Relaxed structures from a DFT study of a neutral Bi atom on Ge's site in clean Ge(111)-2×2 with adatoms

They can include metastable forms and reference structures, such as a clean host or a free molecule. Learned potentials proposed many of the starting structures, and made any amorphous part.

A slab (BiGe122H12, net moment 1 μB), relaxed in r2SCAN+rVV10 with the first 36 atoms held:
135
Lattice="13.8573 0 0 6.9286 12.0007 0 0 0 30" pbc="T T F"
H 4.619 0 6
H 11.548 0 6
H 1.155 2 6
H 8.083 2 6
H 4.619 4 6
H 11.548 4 6
H 8.083 6 6
H 15.012 6 6
H 4.619 8.001 6
H 11.548 8.001 6
H 8.083 10.001 6
H 15.012 10.001 6
Ge 4.619 0 7.54
Ge 11.548 0 7.54
Ge 1.155 2 7.54
Ge 8.083 2 7.54
Ge 4.619 4 7.54
Ge 11.548 4 7.54
Ge 8.083 6 7.54
Ge 15.012 6 7.54
Ge 4.619 8.001 7.54
Ge 11.548 8.001 7.54
Ge 8.083 10.001 7.54
Ge 15.012 10.001 7.54
Ge 0 0 8.357
Ge 6.929 0 8.357
Ge 3.464 2 8.357
Ge 10.393 2 8.357
Ge 6.929 4 8.357
Ge 13.857 4 8.357
Ge 3.464 6 8.357
Ge 10.393 6 8.357
Ge 6.929 8.001 8.357
Ge 13.857 8.001 8.357
Ge 10.393 10.001 8.357
Ge 17.322 10.001 8.357
Ge 0.005 0.009 10.792
Ge 3.453 2.002 10.792
Ge 10.394 1.999 10.805
Ge 6.932 4.009 10.793
Ge 13.857 3.993 10.79
Ge 10.385 6.002 10.791
Ge 17.319 6.002 10.805
Ge 6.933 7.994 10.792
Ge 13.862 8.009 10.793
Ge 10.396 10.006 10.803
Ge 17.314 9.996 10.79
Ge 13.862 11.992 10.791
Ge 2.309 0.003 11.631
Ge 5.774 1.998 11.56
Ge 12.705 2 11.632
Ge 9.238 4.002 11.626
Ge 16.16 4 11.623
Ge 5.774 6.001 11.63
Ge 12.702 6.001 11.564
Ge 9.24 8.005 11.618
Ge 16.166 8.001 11.634
Ge 5.775 10.001 11.564
Ge 12.705 10.001 11.632
Ge 16.169 11.993 11.62
Ge 5.768 1.993 13.985
Ge 12.708 6.002 13.99
Ge 5.773 9.998 13.989
Ge 2.304 0.009 14.09
Ge 12.714 1.997 14.091
Ge 9.246 4.008 14.086
Ge 16.148 3.996 14.077
Ge 5.773 6.009 14.089
Ge 9.243 8.007 14.072
Ge 16.161 8.006 14.093
Ge 12.713 10.001 14.091
Ge 16.17 11.979 14.075
Ge 8.058 1.99 14.822
Ge 4.625 3.969 14.83
Ge 4.634 0.024 14.867
Ge 11.572 4.028 14.863
Ge 8.088 6.011 14.908
Ge 14.978 6.001 14.875
Ge 11.567 7.971 14.863
Ge 18.49 8.035 14.873
Ge 8.05 10.001 14.862
Ge 18.495 11.97 14.864
Ge 1.158 2 14.954
Ge 15.012 9.998 14.956
Ge 4.662 0.082 17.324
Ge 8.081 1.854 17.262
Ge 4.487 3.931 17.264
Ge 11.605 4.082 17.318
Ge 14.919 6.007 17.325
Ge 11.616 7.941 17.318
Ge 4.657 8.068 17.322
Ge 8.002 10.018 17.317
Ge 18.538 11.896 17.32
Ge 14.996 2 17.432
Ge 8.174 6.166 17.367
Ge 15.019 9.977 17.434
Ge 10.398 10.002 17.747
Ge 10.457 1.98 17.762
Ge 17.289 6.033 17.831
Ge 0.008 0.004 18.276
Ge 3.428 1.977 18.315
Ge 13.866 4 18.293
Ge 10.43 6.018 18.294
Ge 6.92 8.042 18.308
Ge 13.864 8 18.295
Ge 17.318 9.992 18.295
Ge 13.855 11.95 18.3
Bi 6.935 4.013 18.432
Ge 10.37 9.998 20.14
Ge 10.306 2.004 20.156
Ge 3.464 5.965 20.219
Ge 6.841 0.122 20.814
Ge 3.583 2.032 20.827
Ge 13.792 4.143 20.792
Ge 10.55 6.011 20.803
Ge 13.794 7.845 20.793
Ge 6.826 8.118 20.818
Ge 17.466 9.962 20.795
Ge 20.679 11.851 20.773
Ge 6.8 3.88 21.23
Ge 9.288 0.066 21.323
Ge 12.585 2.004 21.269
Ge 9.274 8.094 21.32
Ge 12.583 9.975 21.3
Ge 9.272 11.91 21.303
Ge 9.304 3.907 21.403
Ge 16.215 4.124 21.436
Ge 16.224 7.871 21.39
Ge 5.584 6.043 21.506
Ge 12.703 5.992 22.036
Ge 19.616 9.999 22.035
Ge 5.688 1.873 22.135
Ge 10.385 10.004 22.737
Ge 10.457 1.964 22.752
Ge 17.241 6.045 23

A slab (BiGe122H12, net moment 1 μB), relaxed in r2SCAN+rVV10 with the first 36 atoms held:
135
Lattice="13.8573 0 0 6.9286 12.0007 0 0 0 30" pbc="T T F"
H 4.619 0 6
H 11.548 0 6
H 1.155 2 6
H 8.083 2 6
H 4.619 4 6
H 11.548 4 6
H 8.083 6 6
H 15.012 6 6
H 4.619 8.001 6
H 11.548 8.001 6
H 8.083 10.001 6
H 15.012 10.001 6
Ge 4.619 0 7.54
Ge 11.548 0 7.54
Ge 1.155 2 7.54
Ge 8.083 2 7.54
Ge 4.619 4 7.54
Ge 11.548 4 7.54
Ge 8.083 6 7.54
Ge 15.012 6 7.54
Ge 4.619 8.001 7.54
Ge 11.548 8.001 7.54
Ge 8.083 10.001 7.54
Ge 15.012 10.001 7.54
Ge 0 0 8.357
Ge 6.929 0 8.357
Ge 3.464 2 8.357
Ge 10.393 2 8.357
Ge 6.929 4 8.357
Ge 13.857 4 8.357
Ge 3.464 6 8.357
Ge 10.393 6 8.357
Ge 6.929 8.001 8.357
Ge 13.857 8.001 8.357
Ge 10.393 10.001 8.357
Ge 17.322 10.001 8.357
Ge 0.007 0.007 10.795
Ge 3.45 2 10.794
Ge 10.413 1.965 10.797
Ge 6.893 4.01 10.785
Ge 13.87 3.992 10.794
Ge 10.402 6.036 10.785
Ge 17.318 6.003 10.81
Ge 6.928 8.001 10.794
Ge 13.864 8.013 10.794
Ge 10.393 10.005 10.81
Ge 17.312 9.998 10.795
Ge 13.857 11.986 10.794
Ge 9.238 4 11.457
Ge 2.308 0.002 11.644
Ge 5.768 1.987 11.572
Ge 12.718 2.003 11.644
Ge 2.314 3.999 11.645
Ge 5.772 6.015 11.644
Ge 12.717 5.999 11.572
Ge 9.227 8.009 11.643
Ge 16.166 8.002 11.644
Ge 12.701 9.996 11.645
Ge 19.628 10.005 11.576
Ge 16.156 11.989 11.644
Ge 5.717 1.984 13.997
Ge 12.746 6.041 13.997
Ge 19.627 10.007 14.002
Ge 2.304 0.009 14.105
Ge 12.754 1.963 14.105
Ge 2.307 3.993 14.106
Ge 5.729 6.022 14.105
Ge 16.162 8.01 14.105
Ge 9.242 8.05 14.105
Ge 12.71 10 14.106
Ge 16.173 11.938 14.105
Bi 9.236 4.004 14.15
Ge 4.616 0.007 14.896
Ge 4.631 3.972 14.902
Ge 15.008 6.006 14.897
Ge 11.567 7.976 14.9
Ge 18.474 8.055 14.897
Ge 8.037 10.03 14.895
Ge 18.496 11.967 14.908
Ge 7.926 1.799 14.981
Ge 1.184 1.995 14.986
Ge 11.8 4.035 14.981
Ge 15.002 9.972 14.986
Ge 7.97 6.197 15.073
Ge 4.668 0.076 17.353
Ge 7.998 1.981 17.415
Ge 4.658 3.925 17.355
Ge 11.607 4.064 17.414
Ge 14.923 5.996 17.354
Ge 11.594 7.928 17.354
Ge 18.513 8.086 17.353
Ge 7.989 10.011 17.352
Ge 18.517 11.93 17.357
Ge 1.153 2 17.466
Ge 8.073 6.018 17.53
Ge 15.013 10.001 17.466
Ge 10.397 1.992 17.824
Ge 17.322 6.003 17.779
Ge 10.39 10.002 17.772
Ge 13.857 0.009 18.326
Ge 3.457 1.996 18.314
Ge 6.917 4.002 18.333
Ge 10.397 6.011 18.332
Ge 6.917 8.021 18.341
Ge 13.865 8.004 18.313
Ge 17.314 10.006 18.326
Ge 13.882 3.993 18.355
Ge 13.851 11.976 18.355
Ge 10.384 2.016 20.212
Ge 17.313 6.016 20.169
Ge 10.383 10.016 20.162
Ge 3.632 2.009 20.817
Ge 6.871 3.863 20.837
Ge 10.541 5.98 20.837
Ge 13.767 7.859 20.817
Ge 6.834 8.163 20.84
Ge 17.469 10.042 20.831
Ge 20.674 11.893 20.831
Ge 6.872 0.143 20.853
Ge 13.763 4.121 20.853
Ge 16.217 4.098 21.34
Ge 5.668 6.002 21.334
Ge 16.219 7.928 21.333
Ge 9.289 8.093 21.326
Ge 12.592 10.006 21.333
Ge 9.274 11.919 21.325
Ge 9.311 0.136 21.424
Ge 12.549 2.006 21.424
Ge 9.306 3.882 21.427
Ge 5.773 2.006 22.064
Ge 12.698 6.004 22.064
Ge 19.618 10.022 22.071
Ge 10.384 10.002 22.749
Ge 17.324 6.008 22.759
Ge 10.39 2.005 22.977

A slab (BiGe122H12, net moment 1 μB), relaxed in r2SCAN+rVV10 with the first 36 atoms held:
135
Lattice="13.8573 0 0 6.9286 12.0007 0 0 0 30" pbc="T T F"
H 4.619 0 6
H 11.548 0 6
H 1.155 2 6
H 8.083 2 6
H 4.619 4 6
H 11.548 4 6
H 8.083 6 6
H 15.012 6 6
H 4.619 8.001 6
H 11.548 8.001 6
H 8.083 10.001 6
H 15.012 10.001 6
Ge 4.619 0 7.54
Ge 11.548 0 7.54
Ge 1.155 2 7.54
Ge 8.083 2 7.54
Ge 4.619 4 7.54
Ge 11.548 4 7.54
Ge 8.083 6 7.54
Ge 15.012 6 7.54
Ge 4.619 8.001 7.54
Ge 11.548 8.001 7.54
Ge 8.083 10.001 7.54
Ge 15.012 10.001 7.54
Ge 0 0 8.357
Ge 6.929 0 8.357
Ge 3.464 2 8.357
Ge 10.393 2 8.357
Ge 6.929 4 8.357
Ge 13.857 4 8.357
Ge 3.464 6 8.357
Ge 10.393 6 8.357
Ge 6.929 8.001 8.357
Ge 13.857 8.001 8.357
Ge 10.393 10.001 8.357
Ge 17.322 10.001 8.357
Ge 13.859 0.009 10.795
Ge 3.411 2.002 10.784
Ge 10.402 2.001 10.808
Ge 6.954 4.047 10.784
Ge 13.859 3.995 10.796
Ge 10.385 6.003 10.795
Ge 17.316 6.01 10.808
Ge 6.932 7.996 10.796
Ge 13.863 8.006 10.796
Ge 10.387 9.993 10.808
Ge 17.314 9.999 10.796
Ge 13.883 11.955 10.783
Ge 5.775 1.998 11.361
Ge 9.252 0.002 11.645
Ge 12.711 2.001 11.647
Ge 9.251 3.998 11.644
Ge 16.163 4.014 11.648
Ge 5.764 6.011 11.648
Ge 12.701 6.001 11.576
Ge 9.233 7.994 11.647
Ge 16.163 8.007 11.649
Ge 5.775 10.002 11.576
Ge 12.693 9.989 11.645
Ge 9.233 11.988 11.645
Bi 5.769 2.008 14.019
Ge 12.703 6.001 14.001
Ge 5.773 10 14.001
Ge 12.714 2.001 14.108
Ge 9.276 4.045 14.106
Ge 16.108 4.017 14.11
Ge 5.789 6.06 14.11
Ge 9.232 7.991 14.108
Ge 16.162 8.009 14.11
Ge 12.721 9.943 14.107
Ge 9.18 11.99 14.106
Ge 16.207 11.955 14.107
Ge 11.595 4.035 14.897
Ge 14.955 6.025 14.904
Ge 11.554 7.941 14.898
Ge 18.484 8.062 14.904
Ge 8.03 9.977 14.898
Ge 18.525 11.966 14.897
Ge 8.265 1.998 14.98
Ge 15.008 2.002 14.992
Ge 4.523 4.166 14.999
Ge 8.084 6.004 14.992
Ge 15.015 9.994 14.991
Ge 11.458 11.843 14.981
Ge 4.649 0.061 17.415
Ge 8.015 2.005 17.415
Ge 4.645 3.954 17.427
Ge 11.603 4.082 17.353
Ge 14.931 6.003 17.355
Ge 11.599 7.916 17.354
Ge 18.514 8.072 17.355
Ge 7.986 9.994 17.354
Ge 18.524 11.913 17.354
Ge 15.005 2.005 17.469
Ge 8.083 6.009 17.469
Ge 15.019 9.989 17.468
Ge 10.422 1.998 17.799
Ge 10.38 9.974 17.803
Ge 17.308 6.024 17.858
Ge 0.006 0.003 18.316
Ge 3.443 2.003 18.342
Ge 6.937 4.02 18.342
Ge 13.865 4.002 18.329
Ge 10.388 5.997 18.316
Ge 6.923 7.995 18.329
Ge 13.862 7.999 18.329
Ge 17.32 9.996 18.329
Ge 13.869 11.979 18.326
Ge 10.39 2.014 20.183
Ge 17.311 6.019 20.24
Ge 10.382 10.01 20.187
Ge 6.844 0.145 20.831
Ge 3.611 2.036 20.847
Ge 6.823 3.891 20.847
Ge 13.809 4.151 20.833
Ge 10.561 6.007 20.82
Ge 13.801 7.86 20.833
Ge 6.823 8.118 20.834
Ge 17.472 9.978 20.833
Ge 20.697 11.858 20.82
Ge 9.299 0.088 21.335
Ge 12.607 2.011 21.339
Ge 9.282 3.917 21.343
Ge 9.276 8.088 21.343
Ge 12.595 9.992 21.339
Ge 9.289 11.921 21.347
Ge 16.239 4.135 21.438
Ge 5.621 6.006 21.438
Ge 16.23 7.89 21.448
Ge 5.771 2.004 22.063
Ge 12.706 6.002 22.06
Ge 19.628 9.998 22.06
Ge 10.404 2.001 22.768
Ge 10.386 9.991 22.772
Ge 17.315 6.011 22.996
